Sr4RhPt (C2/c)
functional: r2SCAN, from the Fermi surface
mean plasma frequency: 2.27 eV

HfNb$_2$C$_3$ (P$\bar{3}$m1)
functional: r2SCAN
a* − b*: 8.2

HgCd$_3$S$_4$ (Pmn2$_1$)
functional: HSE06
computed band gap: 1.72 eV

LaHCl$_2$ (P6$_3$/mmc)
functional: HSE06
computed minimum direct energy gap: 5.69 eV